formula, symmetry, case, theory, result
orthorhombic Ca2Sn, -, "substitutional Fe on the Ca site, site 4c at 0.16 0.25 0.57, in the growth that favours it most", r2SCAN with HSE06 band edges, ΔE_f(q = +1) with the Fermi energy at the VBM 1.75 eV; ΔE_f(q = 0) with the Fermi energy at the VBM 1.69 eV; ΔE_f(q = -1) with the Fermi energy at the VBM 1.90 eV
CaFe3O5, "Cmcm, orthorhombic", "(001) slab, CaO-terminated, with O beneath, from the bulk band edges", r2SCAN+U, ionisation energy 3.39 eV
monoclinic HfO2, -, substitutional W on the Hf site adjacent to substitutional Zr on the Hf site, PBE0, "binding energy (W_Hf^{2+} + Zr_Hf^{0} → (W_Hf-Zr_Hf)^{2+}, energy released on pairing) 0.02 eV; binding energy (W_Hf^{1+} + Zr_Hf^{0} → (W_Hf-Zr_Hf)^{1+}, energy released on pairing) 0.01 eV; binding energy (W_Hf^{0} + Zr_Hf^{0} → (W_Hf-Zr_Hf)^{0}, energy released on pairing) 0.01 eV; binding energy (W_Hf^{1-} + Zr_Hf^{0} → (W_Hf-Zr_Hf)^{1-}, energy released on pairing) -0.29 eV"
CdZn4Te4S, "Imm2, orthorhombic", "Cd-on-Zn antisite, site 4d at 0 0.2 0.05, in the growth that favours it most", r2SCAN+rVV10 with HSE06 band edges, ΔE_f(q = 0) with the Fermi energy at the VBM 0.13 eV